r2SCAN+rVV10 run on P21/m ZrS3(001) on Fm-3m Mg2Si(110) finished: work of separation = 0.912 J/m², shortest distance across = 2.33 Å, interface dipole = 1.36 eV
r2SCAN+rVV10 run on InGaP2 (112) [P-4m2] [zincblende (110)] covered by BeTe (110) [F-43m] finished: work of separation = 1.52 J/m², shortest distance across = 2.13 Å, interface dipole = -0.0116 eV